formula  symmetry  method  cell volume per atom [Å3/atom]
orthorhombic HgH  Fddd, no. 70  r2SCAN+rVV10  20